RhLaSi (space group P2_13) was studied in r2SCAN, where its ħω_p equals 2.2 eV, its RMS Fermi speed equals 0.38 ×10⁶ m/s, its DOS at E_F summed over both spin channels equals 0.29 per eV per atom, its electron-phonon coupling parameter λ_ep equals 0.32, its transport electron-phonon coupling constant equals 0.31 and its phonon energy at 50% of the integrated transport EPC strength λ_tr equals 11 meV. Within r2SCAN, Nb4CuSi (space group P4/mcc) is found to have a ħω_p of 3.2 eV, an RMS Fermi speed of 0.27 ×10⁶ m/s, a logarithmic average phonon frequency ω_log of 17 meV, a ħω̄_2 of 19 meV, an electron-phonon coupling constant λ times mean square phonon energy of 250 meV² and an energy below which phonons contribute 50% of the EPC constant λ of 16 meV. Pt2Mo (space group Immm) was studied in PBEsol+SOC, where its ħω_p,a equals 7.5 eV, its ω_p (E ∥ b) equals 4.7 eV and its plasma energy along the c axis equals 4.0 eV. MoW (space group Cmmm) was studied in PBEsol+SOC, where its ħω_p,a equals 7.8 eV, its ω_p (E ∥ b) equals 7.8 eV and its plasma energy along the c axis equals 7.7 eV. ZrW2 (space group Fd-3m) was studied in r2SCAN, where its ħω_p equals 4.6 eV, its RMS Fermi speed equals 0.62 ×10⁶ m/s, its DOS at E_F summed over both spin channels equals 0.39 per eV per atom, its electron-phonon coupling parameter λ_ep equals 0.21, its transport electron-phonon coupling constant equals 0.21 and its phonon energy at 50% of the integrated transport EPC strength λ_tr equals 18 meV. AlB2-type vanadium diboride (space group P6/mmm) was studied in r2SCAN, where its ħω_p equals 6.2 eV, its RMS Fermi speed equals 0.53 ×10⁶ m/s, its logarithmic average phonon frequency ω_log equals 44 meV, its ħω̄_2 equals 54 meV, its electron-phonon coupling constant λ times mean square phonon energy equals 900 meV² and its energy below which phonons contribute 50% of the EPC constant λ equals 36 meV. Co2FeGe2 (space group Pmma) was studied in PBEsol, where its majority-spin plasma energy equals 2.6 eV, its majority-spin density of states at the Fermi level equals 0.42 per eV per atom, its λ_ep for majority-spin carriers equals 0.34, its transport e-ph coupling strength of majority-spin electrons equals 0.28, its spin-resolved plasma frequency (minority channel) equals 2.3 eV and its N(E_F) for minority spin equals 0.46 per eV per atom. ThPtGa (space group P-62m) was studied in PBEsol+SOC, where its ħω_p equals 2.6 eV, its RMS Fermi speed equals 0.39 ×10⁶ m/s, its logarithmic average phonon frequency ω_log equals 10 meV, its ħω̄_2 equals 12 meV, its electron-phonon coupling constant λ times mean square phonon energy equals 36 meV² and its energy below which phonons contribute 50% of the EPC constant λ equals 11 meV. SrAu2 (space group Imma) was studied in PBEsol+SOC, where its ħω_p equals 4.5 eV, its RMS Fermi speed equals 0.76 ×10⁶ m/s, its logarithmic average phonon frequency ω_log equals 7.6 meV, its ħω̄_2 equals 9.4 meV, its electron-phonon coupling constant λ times mean square phonon energy equals 21 meV² and its energy below which phonons contribute 50% of the EPC constant λ equals 6.7 meV. Al7Au3Ho (space group R-3c) was studied in r2SCAN, where its ħω_p equals 3.6 eV, its RMS Fermi speed equals 0.70 ×10⁶ m/s, its logarithmic average phonon frequency ω_log equals 18 meV, its ħω̄_2 equals 26 meV, its electron-phonon coupling constant λ times mean square phonon energy equals 140 meV² and its energy below which phonons contribute 50% of the EPC constant λ equals 19 meV. alpha-Pd3Mg was studied in r2SCAN, where its ħω_p equals 4.3 eV, its RMS Fermi speed equals 0.31 ×10⁶ m/s, its DOS at E_F summed over both spin channels equals 1.09 per eV per atom, its electron-phonon coupling parameter λ_ep equals 0.36, its transport electron-phonon coupling constant equals 0.35 and its phonon energy at 50% of the integrated transport EPC strength λ_tr equals 14 meV. Within PBEsol, NiFe15 (space group Pm-3m) is found to have a majority-spin plasma energy of 3.7 eV, a majority-spin density of states at the Fermi level of 0.72 per eV per atom, a λ_ep for majority-spin carriers of 0.34, a transport e-ph coupling strength of majority-spin electrons of 0.34, a spin-resolved plasma frequency (minority channel) of 2.6 eV and a N(E_F) for minority spin of 0.47 per eV per atom.